Relaxed structures from a DFT study of the reaction HI* → H* + I* on Al/Ni-terminated NiAl(110) precovered with 7.5 I per nm²

They can include metastable forms and reference structures, such as a clean host or a free molecule. Learned potentials proposed many of the starting structures, and made any amorphous part.

A slab (Al32I7Ni32), relaxed in rev-vdW-DF2 with the first 32 atoms held:
71
Lattice="9.9787 0 0 -3.3262 9.408 0 0 0 22.5" pbc="T T F"
Ni 0 0 6
Al 2.495 0 6
Ni 4.989 0 6
Al 7.484 0 6
Al -0.832 2.352 6
Ni 1.663 2.352 6
Al 4.158 2.352 6
Ni 6.652 2.352 6
Ni -1.663 4.704 6
Al 0.832 4.704 6
Ni 3.326 4.704 6
Al 5.821 4.704 6
Al -2.495 7.056 6
Ni 0 7.056 6
Al 2.495 7.056 6
Ni 4.989 7.056 6
Al 0.832 1.176 8.037
Ni 3.326 1.176 8.037
Al 5.821 1.176 8.037
Ni 8.316 1.176 8.037
Ni 0 3.528 8.037
Al 2.495 3.528 8.037
Ni 4.989 3.528 8.037
Al 7.484 3.528 8.037
Al -0.832 5.88 8.037
Ni 1.663 5.88 8.037
Al 4.158 5.88 8.037
Ni 6.653 5.88 8.037
Ni -1.663 8.232 8.037
Al 0.832 8.232 8.037
Ni 3.326 8.232 8.037
Al 5.821 8.232 8.037
Ni 0.014 0.023 10.041
Al 2.501 0.002 10.01
Al 7.479 0.004 10.021
Al 9.136 2.362 10.011
Al 5.82 4.698 10.01
Ni 4.972 7.035 10.041
Al -2.493 7.055 10.023
Al 2.482 7.063 10.011
Ni 5 0.026 10.119
Ni 6.633 2.335 10.119
Ni 1.676 2.375 10.11
Al 4.154 2.355 10.071
Ni -1.652 4.722 10.111
Al 0.829 4.705 10.054
Ni 3.308 4.684 10.11
Ni -0.014 7.038 10.111
Ni 8.3 1.124 11.949
Ni 6.691 5.902 11.947
Ni -1.671 8.188 11.947
Ni 3.371 8.265 11.948
Al 0.813 1.179 12.037
Ni 3.326 1.17 11.968
Ni 0.014 3.535 11.956
Ni 4.995 3.531 11.968
Ni 1.661 5.863 11.955
Al 4.148 5.898 12.037
Al 5.828 8.227 12.048
Al 7.48 3.53 12.053
Al 0.828 8.235 12.052
Al 5.806 1.187 12.438
Al 2.493 3.529 12.42
Al -0.823 5.873 12.453
I 2.264 0.039 14.128
I 9.041 2.361 14.108
I 5.706 4.909 14.129
I 2.451 7.153 14.107
I 2.442 3.565 15.122
I 5.751 1.226 15.151
I -0.883 5.916 15.176
